Computed values

We ran r²SCAN on Hg3SSe2 in P3m1, no. 156 and found that its formation energy per atom is -0.24 eV/atom.